We ran r²SCAN+rVV10 on bilayer Cu2Cl(OH)3 and found that its ideal work of separation is 0.694 J/m2, its interlayer sliding stiffness is 39.9 GPa/nm and its vertical distance between the layers' facing surface atoms is 1.49 Å.
We ran r²SCAN+rVV10 on Fm-3m CaSe(100) on I-42d CuAlTe2(001) and found that its work of separation W_sep is 0.239 J/m2, its shortest interatomic distance across the interface is 3.45 Å and its interface dipole potential is -0.307 eV.
When Fm-3m ScSb(100) on Fm-3m SrS(100) is calculated with r²SCAN+rVV10 (remark: this method failed a lab check: work of separation), the work of separation W_sep is 1.08 J/m2.
We ran r²SCAN+rVV10 on a MoSi2(001) (I4/mmm)/ScF3(110) (Pm-3m) junction (remark: this method failed a lab check: work of separation) and found that its work of separation W_sep is 0.881 J/m2.
We ran r²SCAN+rVV10 on a CoB(210) (Pnma)/SrSnO3(101) (Pnma) junction (remark: this method failed a lab check: work of separation) and found that its work of separation W_sep is 1.98 J/m2.
When a W(100) (Pm-3n)/InTaO4(010) (P2/c) junction is calculated with r²SCAN+rVV10 (remark: this method failed a lab check: work of separation), the work of separation W_sep is 2.72 J/m2.
When a PbClF(001) (P4/nmm)/BaHfN2(001) (P4/nmm) junction is calculated with r²SCAN+rVV10, the work of separation W_sep is 0.509 J/m2, the shortest interatomic distance across the interface is 3.18 Å and the interface dipole potential is 1.51 eV.
When a LuPd(111) (Pm-3m)/AlN(11-20) (P63mc) junction, lattice match 2 is calculated with r²SCAN+rVV10 (remark: this method failed a lab check: work of separation), the work of separation W_sep is 2.17 J/m2.
We ran r²SCAN+rVV10 on P63/mmc InSe(0001) on P21/m Zn3Mo2O9(001) and found that its work of separation W_sep is 0.339 J/m2, its shortest interatomic distance across the interface is 2.81 Å and its interface dipole potential is -0.616 eV.
We ran r²SCAN+rVV10 on a ScS(100) (Fm-3m)/NbSe2(0001) (P63/mmc) junction and found that its work of separation W_sep is 1.39 J/m2, its shortest interatomic distance across the interface is 2.56 Å and its Φ(film) − Φ(substrate) is -2.93 eV.
When a MnAl(001) (P4/mmm)/NaCl(100) (Fm-3m) junction is calculated with r²SCAN+rVV10 (remark: this method failed a lab check: work of separation), the work of separation W_sep is 0.330 J/m2.
When Fm-3m SrF2(110) on Pm-3m Ca3BiN(110) is calculated with r²SCAN+rVV10, the work of separation W_sep is 0.814 J/m2, the shortest interatomic distance across the interface is 2.20 Å and the interface dipole potential is -0.792 eV.